Ca2AlF8 in C2/m
functional: WC
remark: doubtful: it includes the strain energy of another functional's geometry
formation energy: -3.36 eV per atom